Computed values

1. Ba12BiV7O32 (space group Cm): r2SCAN total magnetic moment per atom 0.00 μB/atom
2. GaFeAc2O6 (space group R32): r2SCAN total magnetic moment per atom 0.00 μB/atom